| Crystal | Symmetry | Functional | Result | experiment |
|---|---|---|---|---|
| orthorhombic In2CO | Imma, No. 74 | PBE | ρ 7.715 g cm⁻³; mean NN distance 2.361 Å; a 6.775 Å; lattice constant b 9.748 Å; unit-cell edge length c 6.717 Å | - |
| tetragonal CdSnAs2 (cadmium tin arsenide) | P-4m2, No. 115 | PBEsol | ρ 5.645 g cm⁻³; mean NN distance 2.623 Å; a 4.274 Å; unit-cell edge length c 6.136 Å; closest interatomic contact involving tin 2.646 Å | CdSnAs2 (chalcopyrite, I-42d): density = 5.72 g/cm³ |
| trigonal InAl2As2Sb | P3m1, No. 156 | PBEsol | ρ 4.568 g cm⁻³; mean NN distance 2.512 Å; a 4.229 Å; unit-cell edge length c 10.34 Å; average of the 4 shortest interatomic distances from the In site 2.661 Å | - |
| KCdWNbO6 | F-43m | r2SCAN | ρ 6.978 g cm⁻³; mean NN distance 2.130 Å; a 7.932 Å; average of the 12 shortest interatomic distances from the Cd site 2.804 Å | - |